crystal  case  theory  remark  result
amorphous InGaZnO$_{4}$ with 6.9 OH groups/nm²  surface Zn atom (bonded to 4 O; 3.5 Å below the adsorbate-free surface's top heavy atom; one of 2 alike) beside reacted AlEt3 (split into C4H10Al (on O) and C2H5 (on Ga)), surface concentration Γ = 0.86 nm⁻²  r2SCAN ΔSCF on r2SCAN+rVV10 geometries  its lab check passed, but had no case like this; one small patch, and a learned potential made the glass; the surface is metastable, as it has a lower form; its calibration, in a metal, may not carry over; other products may be lower  Zn 2p3/2 core ionization energy (relative to the vacuum level of the surface with no adsorbate, calibrated using one experimental peak) 1026.08 eV
amorphous SiO$_{2}$ with 4.1 OH/nm²  reaction O-[C3H9Si]* + Mo(NMe2)4 → O-Mo(NMe2)3* + [C3H9Si]NMe2 (Mo(NMe2)4 = tetrakis(dimethylamido)molybdenum) at a full inhibitor layer of (dimethylamino)trimethylsilane (bound by SiMe3(NMe2) + H* → SiC3H9* + C2H7N; 2.8 per nm²), 1.45 nm² periodic slab, gas held at 10 Pa  transition-state theory on HSE06-D3(BJ)//r2SCAN+rVV10  not checked against measurements; its electronic state is in doubt; one patch of a glass that a learned potential made; the slab has a lower form; with estimated vibrations  log10 of the site-normalised net rate (s⁻¹) at 150 °C, parallel reactions not considered -37.3; log10 of the site-normalised net rate (s⁻¹) at 250 °C, parallel reactions not considered -31.2; log10 of the site-normalised net rate (s⁻¹) at 350 °C, parallel reactions not considered -26.9